| compound | symmetry | system | method | remark | result |
|---|---|---|---|---|---|
| Li2TaNbO6 | C2 | biaxially strained by -1% in the (100) plane | SCAN | doubtful | hole mass (harmonic mean over directions) 1.727 m_e |
| LaTe3 | Cmcm | under uniaxial strain of -1% in the [010] direction | PBE+D3(BJ) | - | longest distance from Te to its first shell of neighbours 3.380 Å; mean transverse strain 0.112 % |
| VFe5O8 | C2/m | - | PBE+U | - | volume 11.5 Å³/atom |
| Ni7AuIn4 | P-6m2 | at 12 gigapascals | DFT-PBEsol | - | density of states within about 0.4 eV of the Fermi level 0.614 states/eV per atom |